Computed values

With r²SCAN, we obtain for a Ga atom (bonded to 4 O; 3.65 Å from the defect) at an O vacancy (charge 0; the missing O was bonded to 2 Ga and 1 Zn; nearest metals Zn at 1.5 Å, Ga at 1.6 Å, Ga at 1.8 Å, Ga at 3.1 Å and Ga at 3.3 Å) in a-GaZnO (Ga:Zn = 2:1) (remark: such values missed their lab check; a learned potential made the glass) a C_Q(⁷¹Ga) of 15.3 MHz and a ηQ of 0.62.
Calculations on a Ga atom (bonded to 5 O; 3.10 Å from the defect) at interstitial H (charge +1; as a hydroxyl; nearest metals Ga at 2.6 Å, Ga at 2.6 Å, Ga at 2.7 Å, Ga at 3.1 Å and In at 3.3 Å) in a-InGaO (In:Ga = 1:2) with HSE06 on r2SCAN geometries (remark: such values missed their lab check; a learned potential made the glass; includes a lasting rearrangement of the glass) yield a C_Q(⁷¹Ga) of -12.0 MHz.
With HSE06 on r2SCAN geometries, we obtain for a Ga atom (bonded to 4 O; 2.81 Å from the defect) at interstitial H (charge -1; as a hydroxyl; nearest metals In at 2.6 Å, In at 2.8 Å, In at 2.8 Å, In at 2.8 Å and Ga at 2.8 Å) in a-InGaO (In:Ga = 2:1) (remark: such values missed their lab check; a learned potential made the glass; metals trap two of the electrons, and in HSE06 such forms are almost never as stable as charge +1; includes a lasting rearrangement of the glass) a C_Q(⁷¹Ga) of -8.4 MHz.
Calculations on a Ga atom (bonded to 4 O; 3.89 Å from the defect) at interstitial H (charge +1; as a hydroxyl; nearest metals Ga at 2.3 Å, Zn at 2.3 Å, Ga at 2.6 Å, Ga at 2.7 Å and Ga at 2.8 Å) in a-GaZnO (Ga:Zn = 5:1) with LAK on r2SCAN geometries (remark: such values missed their lab check; a learned potential made the glass; includes a lasting rearrangement of the glass) yield a C_Q(⁷¹Ga) of 15.8 MHz.
Calculations on a Ga atom (bonded to 5 O at 1.89 to 2.04 Å) in amorphous In-Ga oxide (In:Ga = 1:1) (defect-free, quenched sample 7) with r2SCAN with semicore states (remark: such values missed their lab check; a learned potential made the glass) yield a C_Q(⁷¹Ga) of 12.5 MHz.
With HSE06 on r2SCAN geometries, we obtain for a Ga atom (bonded to 5 O; 3.28 Å from the defect) at an O vacancy (charge +2; the missing O was bonded to 1 In and 2 Ga; nearest metals Ga at 1.7 Å, Ga at 2.3 Å, In at 2.5 Å, Ga at 3.0 Å and Ga at 3.2 Å) in a-InGaO (In:Ga = 1:5) (remark: such values missed their lab check; a learned potential made the glass) a C_Q(⁷¹Ga) of 16.4 MHz.
Calculations on a Ga atom (bonded to 4 O; 3.38 Å from the defect) at an O vacancy holding one H (charge -1; as H on metal; the missing O was bonded to 1 In, 1 Ga and 1 Zn; nearest metals Zn at 1.7 Å, Ga at 1.9 Å, In at 2.6 Å, Ga at 3.0 Å and Ga at 3.4 Å) in amorphous In-Ga-Zn oxide (In:Ga:Zn = 1:2:1) with LAK on r2SCAN geometries (remark: such values missed their lab check; a learned potential made the glass; it may ionize in a larger cell; metals trap two of the electrons, and in HSE06 such forms are almost never as stable as charge +1) yield a C_Q(⁷¹Ga) of 11.6 MHz.
Calculations on a Ga atom (bonded to 4 O; 2.79 Å from the defect) at interstitial H (charge +1; as a hydroxyl; nearest metals Ga at 2.4 Å, Zn at 2.5 Å, Ga at 2.8 Å, Zn at 2.9 Å and Ga at 3.1 Å) in amorphous multicomponent oxide with In, Ga and Zn cations in a mole ratio of 3:2:1 with HSE06 on r2SCAN geometries (remark: such values missed their lab check; a learned potential made the glass; the sign means little, as η is near 1) yield a C_Q(⁷¹Ga) of -8.6 MHz.
Calculations on a Ga atom (bonded to 5 O; 2.81 Å from the defect) at an O vacancy (charge +2; the missing O was bonded to 1 In and 2 Ga; nearest metals Ga at 2.6 Å, In at 2.6 Å, Ga at 2.8 Å, Ga at 3.0 Å and Ga at 3.2 Å) in amorphous In-Ga-Zn oxide (In:Ga:Zn = 1:4:1) with LAK on r2SCAN geometries (remark: such values missed their lab check; a learned potential made the glass) yield a C_Q(⁷¹Ga) of -16.8 MHz.
With HSE06 on r2SCAN geometries, we obtain for a Ga atom (bonded to 4 O; 3.85 Å from the defect) at interstitial H (charge -1; as a hydroxyl; nearest metals Ga at 2.4 Å, Ga at 2.4 Å, Ga at 2.6 Å, Ga at 2.6 Å and Ga at 2.6 Å) in am-Ga2O3 (remark: such values missed their lab check; a learned potential made the glass; metals trap two of the electrons; includes a lasting rearrangement of the glass) a C_Q(⁷¹Ga) of -19.9 MHz.
With LAK on r2SCAN geometries, we obtain for a Ga atom (bonded to 4 O; 3.60 Å from the defect) at an O vacancy with one H 2.9 Å away (charge -1; as H on metal; the missing O was bonded to 3 In; the metals nearest to the vacant site are In at 1.9 Å, In at 1.9 Å, In at 2.0 Å, Zn at 2.9 Å and Ga at 3.5 Å) in amorphous InGaZnO4 (cooled at 3 K/ps) (remark: such values missed their lab check; a learned potential made the glass; metals trap two of the electrons, and in HSE06 such forms are almost never as stable as charge +1; includes a lasting rearrangement of the glass) a C_Q(⁷¹Ga) of 15.8 MHz.
Calculations on a Ga atom (bonded to 4 O at 1.81 to 1.86 Å) in amorphous In-Ga-Zn oxide (In:Ga:Zn = 2:3:1) (defect-free, quenched sample 3) with r2SCAN with semicore states (remark: such values missed their lab check; a learned potential made the glass) yield a C_Q(⁷¹Ga) of 25.5 MHz.